Calculated properties

AgTaO3 (R-3c), neutral Ag-on-Ta antisite, 30-atom cell by PBE → average outward relaxation of the first-neighbor shell around the defect 0.204 Å, largest host-atom relaxation distance 0.762 Å
indium gallium aluminum nitride (InGa6AlN8) (Cm, no. 8), Al_Ga (q = 0) (site 1 of 6), 32-atom cell by PBE → average outward relaxation of the first-neighbor shell around the defect -0.052 Å, largest host-atom relaxation distance 0.063 Å
InGaN2 (I-42d), neutral Ga vacancy, 32-atom cell by r2SCAN → average outward relaxation of the first-neighbor shell around the defect 0.248 Å, largest host-atom relaxation distance 0.248 Å
AlIn2PAs2 (Cm, no. 8), V_Al (q = 0), 30-atom cell by PBEsol → average outward relaxation of the first-neighbor shell around the defect -0.236 Å, largest host-atom relaxation distance 0.396 Å
Cu3TeS3Cl (R3m), neutral Cu vacancy, 32-atom cell by r2SCAN → average outward relaxation of the first-neighbor shell around the defect 0.022 Å, largest host-atom relaxation distance 0.111 Å
Li-Mg-Ag compound LiMg3Ag4 (Im-3m, no. 229), Ag_Mg (q = 0), 32-atom cell by PBE → average outward relaxation of the first-neighbor shell around the defect 0.020 Å, largest host-atom relaxation distance 0.043 Å
aluminum arsenide (AlAs), As_Al (q = 0), 32-atom cell by PBEsol → average outward relaxation of the first-neighbor shell around the defect 0.130 Å, largest host-atom relaxation distance 0.130 Å
gallium aluminum antimonide (Ga4AlSb5) (Cm, no. 8), Al_Ga (q = 0) (site 4 of 4), 30-atom cell by PBE → average outward relaxation of the first-neighbor shell around the defect 0.004 Å, largest host-atom relaxation distance 0.006 Å